Computed values

HfAg3NaS4 (No. 44) by GGA-PBEsol => reciprocal of the direction-averaged inverse hole effective mass 0.805 m_e, ΔE vs. P-43m order 55.60 meV atom⁻¹
LaLuH2O2S2 (Pm) by HSE06 hybrid DFT (remark: doubtful) => reciprocal of the direction-averaged inverse hole effective mass 0.544 m_e
AgGaKFrCl6 (No. 216) by TM (remark: doubtful) => reciprocal of the direction-averaged inverse hole effective mass 0.697 m_e
RbAgC2 (P42/mmc) by DFT-LDA => reciprocal of the direction-averaged inverse hole effective mass 1.861 m_e
Zn4Pb3Te7 (No. 8) by BEEF-vdW => reciprocal of the direction-averaged inverse hole effective mass 0.688 m_e
Ge4RuP4 (No. 1), under uniaxial strain of -1.5% in the [100] direction by GGA-PBEsol => reciprocal of the direction-averaged inverse hole effective mass 1.180 m_e, E_strain 1.822 meV atom⁻¹, σ (uniaxial, tension positive) -2.088 GPa
cubic MnKCl3, biaxially strained by -2% in the (111) plane by r²SCAN+rVV10 (remark: doubtful) => reciprocal of the direction-averaged inverse hole effective mass 1.137 m_e
C2F6Zn (No. 14), under 2 GPa pressure by HLE17 (remark: doubtful) => reciprocal of the direction-averaged inverse hole effective mass 4.413 m_e